We ran r2SCAN meta-GGA on largely disordered Mg3Mo on amorphous Al2O3 (remark: a learned potential made the glass) and found that its Φm of the separated electrode is 3.593 eV and its work of adhesion Wad for rigid separation is 2.518 J/m². We ran r2SCAN meta-GGA on Be3Os on amorphous ZrO2 (remark: a learned potential made the glass) and found that its Φm of the separated electrode is 3.985 eV and its work of adhesion Wad for rigid separation is 3.833 J/m². We ran r2SCAN meta-GGA on a film of CdCr on a-ZrO₂ (remark: a learned potential made the glass) and found that its Φm of the separated electrode is 3.894 eV and its work of adhesion Wad for rigid separation is 0.988 J/m². When a film of crystalline Hf₃TiC₄ on a-Al₂O₃, interfacial oxygen 7 nm⁻² is calculated with r2SCAN meta-GGA (remark: a learned potential made the glass), the Φm of the separated electrode is 4.736 eV. When a film of crystalline OsW on a-Al₂O₃, interfacial oxygen 4.5 nm⁻² is calculated with r2SCAN meta-GGA (remark: a learned potential made the glass), the Φm of the separated electrode is 5.193 eV and the work of adhesion Wad for rigid separation is 1.748 J/m². We ran r2SCAN meta-GGA on CoHf on amorphous HfO2 (remark: a learned potential made the glass) and found that its Φm of the separated electrode is 3.597 eV and its work of adhesion Wad for rigid separation is 3.546 J/m². We ran r2SCAN meta-GGA on a film of TiW on a-HfO₂ (remark: a learned potential made the glass) and found that its Φm of the separated electrode is 3.527 eV and its work of adhesion Wad for rigid separation is 3.862 J/m². We ran r2SCAN meta-GGA on a film of HfNb on a-HfO₂ (remark: a learned potential made the glass) and found that its Φm of the separated electrode is 3.604 eV and its work of adhesion Wad for rigid separation is 3.745 J/m².